(011̄2) InF₃ surface, top In atom (originally bonded to 6 F) carrying 2 Br (the surface has 2 F fewer), 1.17 nm² slab cell / r2SCAN+rVV10 (remark: a state may be metastable) / Bader atomic charge of In: 2.01 e / total net charge on the ligands (Bader): -0.95 e / outward atomic displacement of In: 0.09 Å / shortest bond distance from the In atom to the surface: 2.07 Å / number of remaining In–surface bonds: 4
clean In₂O₃(111) surface of the bixbyite phase, top In atom (originally bonded to 5 O) carrying 2 SCH3 (the surface has 2 H on its O atoms), 1.78 nm² slab cell / r2SCAN+rVV10 (remark: a state may be metastable) / Bader atomic charge of In: 1.80 e / total net charge on the ligands (Bader): -0.88 e / outward atomic displacement of In: 0.13 Å / shortest bond distance from the In atom to the surface: 2.06 Å / number of remaining In–surface bonds: 4